2×1-reconstructed Si(100) with both atoms of each dimer terminated by one H apiece, reaction EtOH → OEt* + H* (by O-H scission, opening one of the surface's Si-Si bonds; EtOH = ethanol), 1.18 nm² cell by rev-vdW-DF2//r2SCAN+rVV10 (remark: r2SCAN+rVV10 missed its lab check on barriers) → Ea from the adsorbed state 1.07 eV, ETS relative to the separated reactants 0.77 eV
α-cristobalite SiO2(101) with a surface OCH3 density of 4.9 nm⁻², reaction OMe* + BuSH → SBu* + MeOH (BuSH = butanethiol), 1.63 nm² cell by optB88-vdW//r2SCAN+rVV10 (remark: r2SCAN+rVV10 missed its lab check on barriers) → Ea from the adsorbed state 1.90 eV, ETS relative to the separated reactants 1.28 eV